Q: What does DFT (r2SCAN) give for PdIrO$_{4}$ [#10]?
A: The bulk modulus is 200 GPa.

Q: What does DFT (r2SCAN) give for CrRu$_{3}$P$_{2}$ [#26]?
A: The shortest Ru–P bond length is 2.25 Å and the shortest Cr–P bond length is 2.47 Å.

Task: estimate the DFT (r2SCAN) result for Mg$_{5}$Zn$_{4}$ [#12].
Answer: free-carrier plasma energy without interband screening 6.71 eV, minimum unscreened plasma energy over polarizations 5.66 eV, lowest plasmon excitation energy 11.43 eV, negative of the ratio of the real to the imaginary part of the permittivity at 633 nm 1.0, solar-weighted absorptance of an optically thick sample 18 % and T$_{vis}$ of a 10 nm film 16 %

Q: What does r2SCAN+rVV10 give for KBa2USe5 [Immm]?
A: The splitting between the top valence band and the next same-spin band is 0.26 eV.